First-principles data

a-SiN:H ([H] = 20 at.%, cell composition Si44N62H26), reaction Si-N + HF → Si-F + H-N of one molecule with one Si-N bond, arithmetic mean across 3 typical bonds; r2SCAN+rVV10 (remark: this method missed its lab check on reaction energies; the glass is a bond-switching model; many such bonds gave no path; at some sites the attacked bond doesn't fully break); energy change on reaction, starting from the free gas and the gas-free glass (negative when favoured): 0.33 eV
C2H2* → 2 CH* on Si-precovered Ir(111) (16.5 Si/nm²), periodic surface cell of 1.03 square nanometres; RPBE//rev-vdW-DF2 (remark: not checked against measurements; the surface itself rearranges; the layer rearranges into a lower form than its reference; the layer has a lower arrangement that the search missed; the layer is metastable); reaction energy at infinite separation of the adsorbed species: -1.00 eV
the reaction CHCHCHCH* → CHCHCHC* + H* on Ru(0001); optB88-vdW//rev-vdW-DF2 (remark: not checked against measurements); reaction energy at infinite separation of the adsorbed species: -0.34 eV
Ta(110) with 0.8 Cl per nm² on its terrace, etch step *TaCl3 + *Cl → TaCl4(g) (the Ta is an adatom, and takes Cl from the terrace), 1.23 nm² cell; r2SCAN+rVV10 (remark: not checked against measurements; the open-shell product is less sure); energy change of reaction through to fully separated products: 5.85 eV
Si(100)(2×1)-F, one F atop each dimer atom, etch step (*Si)2(*SiF)GeF → the surface without it + GeF2(g) (GeF2 leaving, with its neighbour's F; Ge in place of the reacting Si atom), in-plane supercell area: 1.18 nm2; r2SCAN+rVV10 (remark: this method missed its lab check on desorption; for the first to leave a perfect terrace); energy change of reaction through to fully separated products: 4.91 eV; E_des(product): 0.84 eV
splitting of surface-bound SiCH3 into surface-bound CH3 and one silicon adatom on the nickel/silicon-terminated (111) face of NiSi; r2SCAN+rVV10//rev-vdW-DF2 (remark: not checked against measurements); reaction energy at infinite separation of the adsorbed species: -0.33 eV
reaction of adsorbed RhCl3 with adsorbed H to form adsorbed RhCl2 and HCl on silicon-terminated RhSi(011) (MnP-type structure with b < a < c); RPBE//rev-vdW-DF2 (remark: this method puts whole depositions too far uphill); reaction energy at infinite separation of the adsorbed species: 0.52 eV
the reaction SiH2* → SiH* + H* on Si-terminated Mo5Si3(110); optB88-vdW//rev-vdW-DF2 (remark: not checked against measurements); reaction energy at infinite separation of the adsorbed species: -0.24 eV
hydroxylated monoclinic-phase ZrO2 (-111), bridging OH site density 4.5 per nm², reaction O-H* + (O)2Zr(NMe2)2* → (O)3Zr(NMe2)* + HNMe2 (later ligand exchange; following O-H* + Zr(NMe2)4 → O-Zr(NMe2)3* + HNMe2 and then O-H* + O-Zr(NMe2)3* → (O)2Zr(NMe2)2* + HNMe2; the grafted Zr is bonded to four O of the surface), 1.33 nm² simulation cell; ωB97M-V//r2SCAN+rVV10 (remark: not checked against measurements; the initial surface has a lower form); best-site reaction energy, products separated: 0.80 eV
dissociation step *CH3C → *CH3 + *C on the (211) facet of Rh; rev-vdW-DF2 (remark: not checked against measurements); reaction energy at infinite separation of the adsorbed species: 0.04 eV
decomposition of adsorbed MoCl to Mo and Cl adatoms on Mo(321) precovered with 16.2 × 10¹⁴ Si atoms/cm², periodic surface cell of 1.11 square nanometres; optB88-vdW//rev-vdW-DF2 (remark: this method puts whole depositions too far uphill; the surface itself rearranges; the layer rearranges into a higher form than its reference, and a lower one may exist); reaction energy at infinite separation of the adsorbed species: 0.19 eV
reaction SiOH* → OH* + Si* on Si-terminated tetragonal WSi2(112); r2SCAN+rVV10//rev-vdW-DF2 (remark: not checked against measurements); reaction energy at infinite separation of the adsorbed species: -0.52 eV
*CH3NCNCH2 → *CH3NCN + *CH2 on the Si-terminated (111) facet of CoSi2; RPBE//rev-vdW-DF2 (remark: not checked against measurements); reaction energy at infinite separation of the adsorbed species: -0.14 eV
a-SiCN:H with 39 at.% H (modeled as Si36N22C28H54), reaction Si-H + CH3OH → Si-OCH3 + H2 of one molecule with one Si-H bond, scissile bond 1.5 Å, one site picked for a low-lying TS, Si reaction center bound to 2 H, 1 N and 1 C, departing H bound to 1 Si; r2SCAN+rVV10 (remark: this method missed its lab check on reaction energies; the glass is a bond-switching model); reaction energy (relative to the gas-phase molecule and pristine glass, by-product in the gas phase, negative if exothermic): -1.13 eV
loss of one F atom from adsorbed AlH(CH3)F to the surface, forming AlH(CH3)* and F*, on Al-terminated RuAl(100); RPBE//rev-vdW-DF2 (remark: this method puts whole depositions too far uphill); reaction energy at infinite separation of the adsorbed species: 0.64 eV
clean (0001) facet of α-Al2O3, etch step *OH + *OH → *O + H2O(g) (H2O forming from OH and a neighbouring OH; once the site has reacted with 2 HF), in-plane supercell area: 1.37 nm2; HSE06-D3(BJ)//r2SCAN+rVV10 (remark: not checked against measurements; the initial surface may have a lower form); energy change of reaction through to fully separated products: 2.82 eV; ΔE to the adsorbed final state, prior to desorption: 1.48 eV